Simulation summary

1. Ga2TeSe, sheet: PBEsol (remark: doubtful) IP 5.1 eV
2. NbVN2 (niobium vanadium nitride) in P-6m2, (11-20) facet, 7.2 Å thick layer: PBE surface energy 2.8 J m-2
3. Rb3Bi in P63/mmc, (0001) surface, 17.4 Å film: revPBE+D3(BJ) electron affinity (EA) 2.0 eV
4. Al3NPAs in Imm2, tin replacing aluminum (site 1 of 3), site fraction 1/15: LDA substitution energy 1.9 eV
5. Ga4AlSbAs4 in Cm: r2SCAN heat of formation -0.4 eV per atom
6. Cd3S2Se in I4/mmm, arsenic replacing sulfur, 25% As doping: PBEsol electronic density of states near the Fermi level (within about 0.4 eV) 0.324 states/eV per atom
7. Co3InSnS2 (cobalt indium tin sulfide) in R-3m, neutral sulfur-on-tin antisite defect, pure-element reservoirs, 28-atom supercell: PBE (remark: doubtful: it includes the strain energy of another functional's geometry) defect formation energy 1.0 eV
8. intermetallic LaAu2(10-11) in P6/mmm, 8.1 Å thick layer: LDA (VWN) electronic density of states near the Fermi level (within about 0.2 eV) 0.771 states/eV per atom